DFT results

The (101) surface of SrCo2As2 (#139) (7.4 Å film) was studied in GGA-PBE, where its density of states N(E) averaged over approximately E_F ± 0.2 eV equals 0.572 states/eV per atom.
Within r²SCAN, the (11-20) surface of TaSiC2 (#160) (8.0 Å film) is found to have a density of states N(E) averaged over approximately E_F ± 0.2 eV of 0.204 states/eV per atom.
The (110) surface of CoAg (#129) (7.7 Å film) was studied in GGA-PBE, where its density of states N(E) averaged over approximately E_F ± 0.2 eV equals 0.610 states/eV per atom, its spin polarisation near the Fermi level equals -52.71 % and its maximum local spin moment equals 1.802 μB.
A two-dimensional (2D) nanosheet of TaMoS4 (#6) (2 layers) was studied in SCAN (remark: doubtful: the average over energy may be far from the value at the Fermi level itself, and can even change the other way), where its density of states N(E) averaged over approximately E_F ± 0.2 eV equals 0.393 states/eV per atom.
Within GGA-PBEsol, the (100) surface of NiSi2 (#140) (11.0 Å film) is found to have a density of states N(E) averaged over approximately E_F ± 0.2 eV of 0.312 states/eV per atom.
Within DFT-LDA, the (010) surface of α-ZrSi (7.6 Å film) is found to have a density of states N(E) averaged over approximately E_F ± 0.2 eV of 0.491 states/eV per atom.
HfMoAs2 (#44) was studied in AM05, where its density of states N(E) averaged over approximately E_F ± 0.2 eV equals 0.195 states/eV per atom and its average electron speed at the Fermi level equals 3.199 10⁵ m/s.
The (010) surface of LiCo2GaO4 (#12) (4.2 Å film) was studied in GGA-PBEsol, where its density of states N(E) averaged over approximately E_F ± 0.2 eV equals 1.453 states/eV per atom.
Within GGA-PBE, the (10-10) surface of ZrAlN2 (#164) (10.4 Å film) (remark: doubtful) is found to have a density of states N(E) averaged over approximately E_F ± 0.2 eV of 0.165 states/eV per atom.
Within DFT-LDA, the (10-10) surface of WAl5 (#182) (8.4 Å film) is found to have a density of states N(E) averaged over approximately E_F ± 0.2 eV of 0.494 states/eV per atom.
Within optB88-vdW, the (10-10) surface of PtSb2 (#164) (6.9 Å film) is found to have a density of states N(E) averaged over approximately E_F ± 0.2 eV of 0.673 states/eV per atom.
Within GGA-PBE, the (100) surface of TiVCo2Si2 (#31) (5.4 Å film) is found to have a density of states N(E) averaged over approximately E_F ± 0.2 eV of 1.132 states/eV per atom.
The (11-20) surface of LiFeO2 (R-3m) (5.6 Å film) was studied in r²SCAN, where its density of states N(E) averaged over approximately E_F ± 0.2 eV equals 0.561 states/eV per atom, its spin polarisation near the Fermi level equals 16.50 % and its maximum local spin moment equals 3.518 μB.
Within LDA (VWN), a (101) film of TiH2 (about 8 Å thick) is found to have a density of states N(E) averaged over approximately E_F ± 0.2 eV of 0.533 states/eV per atom.
Within RPBE, the (010) surface of CoNiGeSi (P21/m) (8.1 Å film) is found to have a density of states N(E) averaged over approximately E_F ± 0.2 eV of 0.607 states/eV per atom.
The (001) surface of MnTe2 (#205) (12.6 Å film) was studied in GGA-PBEsol, where its density of states N(E) averaged over approximately E_F ± 0.2 eV equals 0.864 states/eV per atom, its spin polarisation near the Fermi level equals -68.34 % and its maximum local spin moment equals 3.102 μB.